Calculated properties

Formula, Symmetry, Method, Result, experimental value
double perovskite Bi2NiMnO6, P2_1/c, r2SCAN meta-GGA, density 9.06 g/cm³; cohesive energy 4.44 eV atom⁻¹, -
MnFeGa2, Pmmm, r2SCAN meta-GGA, density 7.70 g/cm³; energy above the convex hull of competing phases 14 meV atom⁻¹; cohesive energy 3.56 eV atom⁻¹; total DOS at the Fermi energy 0.27 per eV per atom, -
Y6ZnGe2S14, P3, r2SCAN meta-GGA, density 4.07 g/cm³; energy above the convex hull of competing phases 11 meV atom⁻¹; cohesive energy 5.02 eV atom⁻¹, -
ordered Cd0.2Zn0.8Te, P3m1, r2SCAN meta-GGA, density 5.63 g/cm³; energy above the convex hull of competing phases 19 meV atom⁻¹; cohesive energy 2.38 eV atom⁻¹, -
Sc5O7, C2/m, r2SCAN meta-GGA, density 3.79 g/cm³; energy above the convex hull of competing phases 66 meV atom⁻¹; cohesive energy 7.02 eV atom⁻¹; total DOS at the Fermi energy 0.14 per eV per atom, -
ScZr2Sb, I-4, r2SCAN meta-GGA, density 6.22 g/cm³; energy above the convex hull of competing phases 22 meV atom⁻¹; cohesive energy 5.10 eV atom⁻¹; total DOS at the Fermi energy 0.78 per eV per atom, -
hexagonal TiB2, -, r2SCAN meta-GGA, density 4.52 g/cm³; cohesive energy 6.80 eV atom⁻¹; total DOS at the Fermi energy 0.124 per eV per atom, "density 4.5 g/cm³ (whisker), cohesive energy 1860 kJ/mol"
CaB2C2, I4/mcm, r2SCAN meta-GGA, density 2.70 g/cm³; energy above the convex hull of competing phases -71 meV atom⁻¹; cohesive energy 6.37 eV atom⁻¹, -
Y4ThN5, I4/m, r2SCAN+rVV10, density 7.21 g/cm³; energy above the convex hull of competing phases 4 meV atom⁻¹; cohesive energy 6.76 eV atom⁻¹; total DOS at the Fermi energy 0.15 per eV per atom, -
LaNi3, R-3m, r2SCAN meta-GGA, density 8.70 g/cm³; energy above the convex hull of competing phases 7 meV atom⁻¹; cohesive energy 4.73 eV atom⁻¹; total DOS at the Fermi energy 0.97 per eV per atom, -
Er3CuAl3Si2, P-62m, r2SCAN meta-GGA, density 6.99 g/cm³; energy above the convex hull of competing phases -14 meV atom⁻¹; total DOS at the Fermi energy 0.37 per eV per atom, -
AgHg2, I4/mmm, r2SCAN+rVV10, density 13.61 g/cm³; cohesive energy 1.50 eV atom⁻¹; total DOS at the Fermi energy 0.28 per eV per atom, -